Computed values

| formula | symmetry | case | functional | result |
|---|---|---|---|---|
| BaSrGe₄As₄ | P2/m | - | r2SCAN+rVV10 | lowest optical-branch frequency at the BZ center (negative for an imaginary mode) 60.44 cm^-1 |
| strontium tin vanadium oxide SrSnV₂O₈ | P3̄m1 | -4.5% isotropic strain within the (112̄0) plane | r²SCAN | lowest optical-branch frequency at the BZ center (negative for an imaginary mode) -64.68 cm^-1; mean high-frequency relative permittivity 3.528; n_∞ (orientational average) 1.878 |